Task: estimate the GGA-PBEsol result for the W_Hf defect (site 1 of 2) in CaHf4S8 (R-3m) (1 in 8).
Answer: lattice constant a 7.045 Å, lattice constant c 19.73 Å, mean distance from the doped site to its 6 nearest neighbours 2.457 Å and change in volume per atom -2.458 %

Task: estimate the r2SCAN meta-GGA result for the Sn_Sb defect in Cu3SbSe4 (P-43m) (1 in 4).
Answer: lattice constant a 5.650 Å, mean distance from the doped site to its 4 nearest neighbours 2.587 Å and change in volume per atom -0.401 %

Q: What does HSE06 hybrid DFT give for ordered PbSe0.25Te0.75 (Pm)?
A: The lattice constant a is 7.729 Å, the lattice constant b is 4.461 Å and the lattice constant c is 8.031 Å.

Task: estimate the r2SCAN meta-GGA result for Cd2Hg8S5Se5 (Cm).
Answer: lattice constant a 30.47 Å, lattice constant b 4.279 Å and lattice constant c 8.558 Å

Q: What does r2SCAN meta-GGA give for Mo3CoNi2Si3 (Imm2)?
A: The lattice constant a is 3.707 Å, the lattice constant b is 4.054 Å, the lattice constant c is 17.08 Å, the density is 7.096 g/cm³, the mean distance to the nearest neighbour is 2.372 Å and the shortest distance between two atoms is 2.346 Å.

Task: estimate the HSE06 hybrid DFT result for the P_O defect (5-fold site) in gurimite (Ba3V2O8) (12.5% P).
Answer: lattice constant a 6.525 Å, lattice constant c 20.82 Å, mean distance from the doped site to its nearest neighbour 2.265 Å and change in volume per atom 16.49 %

Task: estimate the r2SCAN meta-GGA result for the Bi_Sb defect (site 2 of 3) in Al4B2As3Sb3 (Cm) (1 in 9).
Answer: lattice constant a 17.50 Å, lattice constant b 3.959 Å, lattice constant c 8.012 Å, mean distance from the doped site to its nearest neighbour 2.352 Å and change in volume per atom 0.553 %

Q: What does r2SCAN meta-GGA give for Sn substituting for In in Ba3In2As4 (C2/m) (1 in 6)?
A: The lattice constant a is 14.87 Å, the lattice constant b is 4.586 Å, the lattice constant c is 10.28 Å, the mean distance from the doped site to its 4 nearest neighbours is 2.729 Å and the change in volume per atom is 0.658 %.

Q: What does r²SCAN+D3(BJ) give for 2H-WS2 (P6_3/mmc)?
A: The lattice constant a is 3.167 Å and the lattice constant c is 12.41 Å.
Measurements on it find a = 3.154 Å (2H).

Q: What does r2SCAN meta-GGA give for Ga2Al4AsSb5 (C2)?
A: The lattice constant a is 6.085 Å, the lattice constant b is 18.23 Å and the lattice constant c is 6.085 Å.

Q: What does r2SCAN meta-GGA give for PdNi2Se2 (C2/m)?
A: The lattice constant a is 11.92 Å, the lattice constant b is 10.49 Å and the lattice constant c is 5.653 Å.

Task: estimate the r2SCAN meta-GGA result for the Mn_Si defect in Ta2Si (I4/mcm) (1 in 8).
Answer: lattice constant a 6.179 Å, lattice constant c 5.032 Å, mean distance from the doped site to its 10 nearest neighbours 2.568 Å and change in volume per atom 0.015 %